{"formula": "O7P4Se(001)", "sg": "P-1", "xc": "r2SCAN+D4", "specific surface energy [J/m2]": 0.15}
{"formula": "intermetallic Ca5Al2(021)", "sg": "Ibam", "xc": "r2SCAN", "specific surface energy [J/m2]": 0.61}